Task: estimate the binary-encounter-Bethe (BEB) theory on G0W0 levels//ωB97X-D3(BJ) result for gaseous MgCp (name: (cyclopentadienyl)magnesium) (remark: not checked against measurements).
Answer: energy of the electron-impact ionisation cross-section maximum 62 eV

Task: estimate the binary-encounter-Bethe (BEB) theory on G0W0 levels//ωB97X-D3(BJ) result for gaseous Se(OH)(OiPr) (name: hydroxo(isopropoxo)selenium) (remark: not checked against measurements).
Answer: energy of the electron-impact ionisation cross-section maximum 76 eV

Task: estimate the binary-encounter-Bethe (BEB) theory on Hartree-Fock orbitals with an ωB97M-V threshold result for gaseous AlMe2(hmds) (name: (bis(trimethylsilyl)amido)dimethylaluminium) (remark: not checked against measurements).
Answer: energy of the electron-impact ionisation cross-section maximum 72 eV

Q: What does binary-encounter-Bethe (BEB) theory on G0W0 levels//ωB97X-D3(BJ) give for gaseous ZnCl(hmds) (name: (bis(trimethylsilyl)amido)chlorozinc) (remark: not checked against measurements)?
A: The energy of the electron-impact ionisation cross-section maximum is 72 eV.

Q: What does binary-encounter-Bethe (BEB) theory on G0W0 levels//ωB97X-D3(BJ) give for gaseous SbCl2(NEtMe) (name: dichloro(ethylmethylamido)antimony) (remark: not checked against measurements)?
A: The energy of the electron-impact ionisation cross-section maximum is 68 eV.

Q: What does binary-encounter-Bethe (BEB) theory on G0W0 levels//ωB97X-D3(BJ) give for gaseous AlCl3(PMe3) (name: trichloro(trimethylphosphine)aluminium) (remark: not checked against measurements)?
A: The energy of the electron-impact ionisation cross-section maximum is 68 eV.

Q: What does binary-encounter-Bethe (BEB) theory on G0W0 levels//ωB97X-D3(BJ) give for gaseous AlH(NEt2) (name: (diethylamido)hydridoaluminium) (remark: not checked against measurements)?
A: The energy of the electron-impact ionisation cross-section maximum is 68 eV.

Q: What does binary-encounter-Bethe (BEB) theory on G0W0 levels//ωB97X-D3(BJ) give for gaseous SnPhCl3 (name: trichloro(phenyl)tin) (remark: not checked against measurements)?
A: The energy of the electron-impact ionisation cross-section maximum is 69 eV.

Task: estimate the binary-encounter-Bethe (BEB) theory on G0W0 levels//ωB97X-D3(BJ) result for gaseous CFI3 (name: fluorotriiodomethane) (remark: not checked against measurements).
Answer: energy of the electron-impact ionisation cross-section maximum 60 eV

Q: What does binary-encounter-Bethe (BEB) theory on G0W0 levels//ωB97X-D3(BJ) give for gaseous SbH2(iPr) (name: dihydrido(isopropyl)antimony) (remark: not checked against measurements)?
A: The energy of the electron-impact ionisation cross-section maximum is 64 eV.

Q: What does binary-encounter-Bethe (BEB) theory on G0W0 levels//ωB97X-D3(BJ) give for gaseous SnH2(C2H4) (name: (ethylene)dihydridotin) (remark: not checked against measurements)?
A: The energy of the electron-impact ionisation cross-section maximum is 57 eV.

Q: What does binary-encounter-Bethe (BEB) theory on G0W0 levels//ωB97X-D3(BJ) give for gaseous ClO2F (name: fluorodioxochlorine) (remark: not checked against measurements)?
A: The energy of the electron-impact ionisation cross-section maximum is 104 eV.

Task: estimate the binary-encounter-Bethe (BEB) theory on G0W0 levels//ωB97X-D3(BJ) result for gaseous GeF(OH)2 (name: fluorodihydroxogermanium) (remark: not checked against measurements).
Answer: energy of the electron-impact ionisation cross-section maximum 92 eV

Task: estimate the binary-encounter-Bethe (BEB) theory on Hartree-Fock orbitals with an ωB97M-V threshold result for gaseous Si(GeH3)(NMe2)3 (name: tris(dimethylamino)(germyl)silane) (remark: not checked against measurements).
Answer: energy of the electron-impact ionisation cross-section maximum 73 eV

Task: estimate the binary-encounter-Bethe (BEB) theory on G0W0 levels//ωB97X-D3(BJ) result for gaseous InMe(NEtMe) (name: (ethylmethylamido)(methyl)indium) (remark: not checked against measurements).
Answer: energy of the electron-impact ionisation cross-section maximum 72 eV

Q: What does binary-encounter-Bethe (BEB) theory on Hartree-Fock orbitals with an ωB97M-V threshold give for gaseous SbH2(OtBu) (name: (tert-butoxo)dihydridoantimony) (remark: not checked against measurements)?
A: The energy of the electron-impact ionisation cross-section maximum is 73 eV.

Task: estimate the binary-encounter-Bethe (BEB) theory on G0W0 levels//ωB97X-D3(BJ) result for gaseous CCl2I2 (name: dichlorodiiodomethane) (remark: not checked against measurements).
Answer: energy of the electron-impact ionisation cross-section maximum 60 eV

Q: What does binary-encounter-Bethe (BEB) theory on G0W0 levels//ωB97X-D3(BJ) give for gaseous CF2I2 (name: difluorodiiodomethane) (remark: not checked against measurements)?
A: The energy of the electron-impact ionisation cross-section maximum is 68 eV.

Task: estimate the binary-encounter-Bethe (BEB) theory on G0W0 levels//ωB97X-D3(BJ) result for gaseous B(iPr)3 (name: triisopropylborane) (remark: not checked against measurements).
Answer: energy of the electron-impact ionisation cross-section maximum 72 eV

Q: What does binary-encounter-Bethe (BEB) theory on G0W0 levels//ωB97X-D3(BJ) give for gaseous PbF (name: lead monofluoride) (remark: not checked against measurements; too low, as an outer core shell is left out)?
A: The energy of the electron-impact ionisation cross-section maximum is 65 eV.

Task: estimate the binary-encounter-Bethe (BEB) theory on G0W0 levels//ωB97X-D3(BJ) result for gaseous GeOF2 (name: difluorooxogermanium) (remark: not checked against measurements).
Answer: energy of the electron-impact ionisation cross-section maximum 100 eV

Task: estimate the binary-encounter-Bethe (BEB) theory on G0W0 levels//ωB97X-D3(BJ) result for gaseous SnF4(OMe2) (name: (dimethyl ether)tetrafluorotin) (remark: not checked against measurements).
Answer: energy of the electron-impact ionisation cross-section maximum 98 eV

Q: What does binary-encounter-Bethe (BEB) theory on G0W0 levels//ωB97X-D3(BJ) give for gaseous Al(C5Me5) (name: (pentamethylcyclopentadienyl)aluminium) (remark: not checked against measurements)?
A: The energy of the electron-impact ionisation cross-section maximum is 66 eV.

Task: estimate the binary-encounter-Bethe (BEB) theory on G0W0 levels//ωB97X-D3(BJ) result for gaseous GeHMe (name: hydrido(methyl)germanium) (remark: not checked against measurements).
Answer: energy of the electron-impact ionisation cross-section maximum 58 eV